{"formula": "Cl at the symmetric Σ17 [001] tilt grain boundary with (530) boundary plane in bcc Mo", "case": "solute at the most compressed Mo site of the GB, 1 atom per 0.87 nm²", "xc": "r2SCAN", "remark": "this method missed its lab check", "segregation energy ΔE_seg from a bulk Mo substitutional site (negative if bound) [eV]": -1.61}